Relaxed structures from a DFT study of these cases:
- the reaction Al* + F* + HCOOH(g) → Al(HCOO)* + HF(g) at a top Al atom (originally bonded to 6 F) on α-AlF3(01-12) at its sixfold site
- the reaction Al(HCOO)* + 2 F* → Al vacancy + AlF2(HCOO)(g) at a top Al atom (originally bonded to 6 F) on α-AlF3(01-12) at its sixfold site
- the reaction Al* + 3 F* → Al vacancy + AlF3(g) at a top Al atom (originally bonded to 6 F) on α-AlF3(01-12) at its sixfold site
- the reaction Al* + 3 F* + HCOOH(g) → Al vacancy + AlF2(HCOO)(g) + HF(g) at a top Al atom (originally bonded to 6 F) on α-AlF3(01-12) at its sixfold site
- the vacancy left by removing a top Al atom (originally bonded to 6 F) and 3 F on α-AlF3(01-12) at its sixfold site
- the etch reaction AlF3(s) + HCOOH(g) → AlF2(HCOO)(g) + HF(g) of bulk AlF3 (R-3c)
- a top Al atom (originally bonded to 6 F) carrying 1 HCOO (the surface has 1 F fewer) on α-AlF3(01-12) at its sixfold site

They can include metastable forms and reference structures, such as a clean host or a free molecule. Learned potentials proposed many of the starting structures, and made any amorphous part.

A slab (Al48CF143HO2), relaxed in r2SCAN+rVV10 with the first 56 atoms held:
195
Lattice="13.872 0 0 0.5614 13.8607 0 0 0 30" pbc="T T F"
F 6.68 0.451 6
F 13.616 0.451 6.001
F 3.353 3.916 6
F 10.285 3.914 6.001
F 6.958 7.379 6.001
F 13.898 7.383 6
F 3.633 10.847 6
F 10.57 10.849 6
F 1.965 0.369 7.363
F 8.901 0.369 7.363
F 3.991 1.794 7.396
F 10.927 1.794 7.397
F 5.574 3.834 7.363
F 12.509 3.834 7.362
F 0.663 5.26 7.395
F 7.6 5.259 7.396
F 2.246 7.3 7.363
F 9.181 7.299 7.362
F 4.272 8.725 7.396
F 11.207 8.725 7.395
F 5.854 10.765 7.363
F 12.791 10.765 7.363
F 0.944 12.19 7.396
F 7.88 12.19 7.396
Al 0.153 0.141 7.579
Al 7.089 0.141 7.579
Al 3.762 3.606 7.579
Al 10.697 3.606 7.58
Al 0.434 7.072 7.579
Al 7.37 7.071 7.579
Al 4.042 10.536 7.579
Al 10.978 10.537 7.579
Al 3.605 0.18 7.966
Al 10.541 0.18 7.967
Al 0.277 3.646 7.966
Al 7.214 3.645 7.967
Al 3.886 7.111 7.966
Al 10.822 7.111 7.965
Al 0.559 10.576 7.966
Al 7.494 10.576 7.966
F 6.93 1.913 8.076
F 13.866 1.913 8.076
F 2.002 3.298 8.083
F 8.938 3.297 8.086
F 3.603 5.378 8.076
F 10.539 5.378 8.075
F 5.611 6.763 8.085
F 12.546 6.763 8.082
F 7.211 8.843 8.075
F 14.147 8.843 8.077
F 2.283 10.227 8.084
F 9.219 10.228 8.083
F 3.883 12.308 8.076
F 10.819 12.308 8.077
F 5.891 13.693 8.084
F 12.827 13.693 8.084
F 4.14 3.338 9.419
F 0.812 6.806 9.424
F 7.747 6.809 9.425
F 4.421 10.27 9.423
F 11.353 10.263 9.423
F 1.097 13.727 9.418
F 8.028 13.73 9.42
F 11.058 3.358 9.458
F 3.294 0.604 9.615
F 10.218 0.605 9.608
F 6.917 4.077 9.615
F 13.846 4.069 9.615
F 3.574 7.537 9.615
F 10.515 7.521 9.621
F 7.182 11.001 9.616
F 14.116 10.999 9.616
F 5.461 0.6 10.882
F 12.394 0.584 10.87
F 0.684 2.008 10.869
F 7.605 2.015 10.871
F 2.136 4.065 10.87
F 9.073 4.065 10.944
F 4.277 5.485 10.88
F 11.215 5.478 10.932
F 5.736 7.535 10.881
F 12.675 7.527 10.882
F 0.947 8.946 10.886
F 7.882 8.951 10.883
F 2.41 10.993 10.877
F 9.345 10.996 10.888
F 4.558 12.412 10.88
F 11.488 12.401 10.853
Al 0.278 0.275 11.129
Al 7.212 0.279 11.133
Al 3.881 3.743 11.135
Al 0.552 7.202 11.143
Al 7.489 7.209 11.143
Al 4.161 10.673 11.139
Al 11.097 10.668 11.141
Al 10.828 3.737 11.221
Al 3.746 0.281 11.349
Al 10.677 0.268 11.323
Al 7.351 3.748 11.348
Al 0.696 10.674 11.35
Al 0.424 3.738 11.352
Al 4.024 7.212 11.351
Al 10.961 7.206 11.364
Al 7.631 10.677 11.352
F 3.493 2.042 11.614
F 10.429 2.014 11.614
F 5.593 3.418 11.59
F 12.56 3.391 11.607
F 7.093 5.514 11.613
F 14.045 5.503 11.618
F 2.272 6.889 11.612
F 9.203 6.895 11.619
F 3.774 8.977 11.615
F 10.709 8.977 11.614
F 5.878 10.355 11.615
F 12.815 10.355 11.616
F 7.379 12.441 11.615
F 14.323 12.438 11.614
F 2.555 13.811 11.613
F 9.486 13.806 11.605
F 6.932 0.746 12.878
F 13.835 0.744 12.864
F 3.587 4.208 12.874
F 7.178 7.682 12.88
F 14.122 7.672 12.88
F 3.851 11.139 12.876
F 10.796 11.147 12.888
F 10.593 4.157 12.963
F 11.605 13.762 13.037
F 4.151 0.004 13.064
F 0.852 3.456 13.061
F 7.674 3.462 13.062
F 4.412 6.944 13.073
F 11.357 6.978 13.082
F 1.087 10.409 13.072
F 8.022 10.403 13.073
F 11.216 2.05 14.174
F 2.138 0.646 14.379
F 4.283 2.142 14.405
F 12.722 4.082 14.375
F 0.958 5.613 14.414
F 7.856 5.615 14.411
F 2.398 7.58 14.426
F 9.33 7.573 14.429
F 4.544 9.079 14.417
F 6.005 11.033 14.423
F 12.946 11.059 14.414
F 1.246 12.543 14.409
F 8.153 12.542 14.383
Al 0.404 0.418 14.499
Al 7.3 0.411 14.529
Al 3.983 3.882 14.524
F 5.719 4.11 14.457
Al 0.655 7.346 14.529
Al 7.592 7.351 14.527
F 11.48 9.093 14.456
Al 4.261 10.814 14.524
Al 11.208 10.829 14.539
F 9.066 0.609 14.554
Al 10.987 3.792 14.71
Al 10.866 0.412 14.806
Al 3.889 0.401 14.899
Al 0.562 3.864 14.905
Al 7.493 3.862 14.895
Al 4.16 7.33 14.916
Al 11.096 7.302 14.925
Al 0.839 10.796 14.908
Al 7.77 10.799 14.907
F 9.239 3.493 14.974
F 5.68 0.07 15.102
F 12.639 0.073 15.064
F 0.262 2.042 15.142
F 7.155 2.046 15.133
F 2.366 3.541 15.093
F 3.845 5.532 15.126
F 10.791 5.527 15.107
F 5.962 7.037 15.104
F 12.908 7.025 15.111
F 0.524 9.002 15.127
F 7.471 9.004 15.138
F 2.636 10.49 15.105
F 9.578 10.535 15.11
F 4.131 12.462 15.123
F 11.106 12.501 15.189
F 3.581 0.818 16.48
O 10.743 1.037 16.519
O 11.273 3.23 16.458
F 0.318 4.265 16.5
F 7.253 4.252 16.497
F 3.876 7.745 16.5
F 10.808 7.737 16.506
F 0.536 11.231 16.486
F 7.49 11.251 16.484
C 11.04 2.152 17.048
H 11.096 2.163 18.14
